Computed values

Task: estimate the TASK on r2SCAN geometries result for Se-substituted SnO2 (P42/mnm, 1.04% of the O sublattice, dopant concentration 5.7×10²⁰ cm⁻³) (periodic array of neutral dopants, at the undoped r2SCAN lattice, site symmetry m, no spin-orbit coupling) (remark: not checked against measurements; another form is close in energy, and other methods may prefer it).
Answer: calculated mean energy of the lowest Se p level in the gap (above the valence band edge) 0.28 eV, calculated bottom of the lowest Se p level in the gap (above the valence band edge) 0.27 eV, calculated top of the lowest Se p level in the gap (above the valence band edge) 0.30 eV, filling of the lowest Se p level in the gap 100 % and share on Se of the lowest Se p level in the gap 26 %

Q: What does DFT-r2SCAN give for interstitial Ge at the 90° Shockley partial in Ge in Fd-3m (Burgers vector 1/6⟨112⟩, line along ⟨110⟩, glide plane (111), core structure: glide set, with the single-period reconstruction, one defect per 16.1 Å of line)?
A: The relaxation volume in the bulk, charge state 0 is 23.7 Å3.

Task: estimate the PBE0-D3(BJ)/SMD//B3LYP-D4 result for OH⁻/N(CH3)4⁺ etching of the Si-H bond of SiF3-H in water (3 further explicit waters, etchant at 1 mol/L, its parts already together, associative path) (remark: this method missed its lab check; in ωB97M-V/SMD it lies below a neighboring minimum, so is no barrier from that side).
Answer: Gibbs free energy of TS2 (Si–O bond formation) relative to the separated reactants at 25 °C -42.0 kJ/mol

Q: What does HSE06 on r2SCAN geometries give for a Zn atom (neighbours O at 1.86, 1.88 and 1.94 Å; nearest metal In at 2.97 Å; 4.1 Å from the defect) at an O vacancy holding one H (charge 0; as H on metal; the missing O was bonded to 1 In, 1 Ga and 1 Zn; nearest metals Ga at 2.0 Å, In at 2.1 Å, Zn at 2.5 Å, Zn at 3.3 Å and Zn at 3.7 Å) in amorphous In-Ga-Zn oxide (In:Ga:Zn = 5:1:6) (remark: not checked against measurements; a learned potential made the glass; it may ionize in a larger cell; the isotropic part lacks core polarization; this form is never the stable one in HSE06)?
A: The zinc-67 isotropic hyperfine constant is 16.8 MHz, the ⁶⁷Zn hyperfine coupling Axx (smallest-magnitude principal value) is 11.1 MHz, the intermediate-magnitude principal value of the ⁶⁷Zn hyperfine tensor is 12.7 MHz and the largest-magnitude ⁶⁷Zn A-tensor principal component is 26.5 MHz.

Task: estimate the ωB97M-V//ωB97X-D3(BJ) result for the gas-phase dissociation GaCl2(hmds)⁺ → GaCl(hmds) + Cl⁺ (hmds: bis(trimethylsilyl)amido) (remark: not checked against measurements).
Answer: reaction energy for dissociation at 0 K 8.86 eV

Task: estimate the r2SCAN+rVV10 result for (0001) cleavage of hafnium disulfide in P-3m1, No. 164 (1T polytype, cut between atomic planes 3.00 Å apart, with S outermost on both sides).
Answer: cleavage stress σ at an opening of 0.15 Å (unrelaxed) 0.79 GPa, cleavage stress σ at an opening of 0.3 Å (unrelaxed) 1.24 GPa, cleavage stress σ at an opening of 0.45 Å (unrelaxed) 1.45 GPa, cleavage stress σ at an opening of 0.6 Å (unrelaxed) 1.52 GPa, cleavage stress σ at an opening of 0.65 Å (unrelaxed) 1.51 GPa and cleavage stress σ at an opening of 0.8 Å (unrelaxed) 1.48 GPa

Task: estimate the RPBE//r2SCAN+rVV10 result for the etch step (*NH)2(*O)SiF + HF(g) + NH3(g) → (*NH)2SiF2 + *OH + NH3(g) (HF breaking the Si-O back bond, with NH3 as the proton's relay) on amorphous Si2N2O with surface concentrations [NH2] = 1.7 nm⁻², [OH] = 3.4 nm⁻² and [NH] = 3.4 nm⁻² (at the Si that starts bonded to F at 1.59, O at 1.64, N at 1.69 and N at 1.71 Å, whose 1.64 Å bond breaks, 1.18 nm² cell) (remark: not checked against measurements; its edge-sharing tetrahedra may be unusually reactive; one patch of a glass that a learned potential made; one site of one small amorphous model; the surface is metastable, as it has a lower form).
Answer: overall reaction energy (isolated reactants to isolated products) -0.53 eV, energy change on forming the adsorbed products from the separated reactants -0.26 eV and E_des of the gaseous product -0.27 eV

Task: estimate the ωB97M-V/SMD//B3LYP-D4 with no outer waters result for the [Hf(C3H6NO3)(OH)3(H2O)] species in an aqueous medium (distorted octahedral, singlet, ligand bound by 1 alcohol O and 1 carboxyl O, protonated at amine N; ligand, in any protonation state: L-serinate).
Answer: Wiberg bond order from Hf to the ligand's alcohol O 0.71, WBI(Hf–O_carboxyl) 0.39, lowest Hf–OH Wiberg bond index 0.77, WBI_max(Hf–OH) 0.80 and Wiberg bond order between Hf and coordinated water 0.23

Task: estimate the LC-ωPBE-D3(BJ)/SMD//B3LYP-D4 with no outer waters result for the aqueous equilibrium [Fe(C2H7NO)(H2O)4]²⁺ + C2H7NO ⇌ [Fe(C2H7NO)2(H2O)2]²⁺ + 2 H2O (ligand, in any protonation state: ethanolamine) (remark: the same calculation in ωB97M-V/SMD missed its lab check; the method's mean absolute error on like measurements is 10.4 log units).
Answer: log stability constant (log₁₀ K) at 25 °C 6.2

Q: What does DFT-r2SCAN give for an O atom (bonded to 2 In and 1 Zn; 3.28 Å from the defect) at an O vacancy (charge 0; the missing O was bonded to 2 In and 2 Zn; nearest metals Zn at 1.7 Å, In at 1.8 Å, In at 2.1 Å, Zn at 2.3 Å and Zn at 3.0 Å) in amorphous In-Zn oxide (In:Zn = 1:1) (remark: not checked against measurements; a learned potential made the glass; with the core hole its sign may differ)?
A: The initial-state O 1s core-level shift (CLS) from the mean O binding energy in the defect-free film is -0.21 eV and the O 1s BE shift (initial state only, same atom, defective minus pristine) is -0.07 eV.

Q: What does HSE06 ΔSCF give for an O atom (bonded to 1 Ga at 1.83 Å, 1 Al at 1.86 Å and 1 Zn at 1.98 Å; 3.0 Å from the defect's centre; 0.8 Å into the amorphous InGaZnO4 from the interface) at a Ga vacancy with added 2 H (charge -1; 2.3 Å into the amorphous InGaZnO4 from the interface) in a stack of all-amorphous Al2O3-on-InGaZnO4 stack (remark: atoms' shifts narrowly missed their lab check; one small model of the interface; includes a wider rearrangement of the stack; an unsure alignment; the passivant doesn't stay bonded at the defect)?
A: The O 1s CLS vs. the same atom with the defect absent is 0.13 eV.

Task: estimate the HSE06 ΔSCF on r2SCAN geometries result for an O atom (neighbours Ga at 1.88 Å (which has 4 O), Zn at 1.93 Å (4 O), Zn at 2.00 Å (4 O), In at 2.39 Å (6 O)) in amorphous In-Ga-Zn oxide (In:Ga:Zn = 4:1:1) (defect-free, quenched sample 7) (remark: not checked against measurements; a learned potential made the glass).
Answer: O 1s core-level binding energy shift relative to the O average in the defect-free film 0.10 eV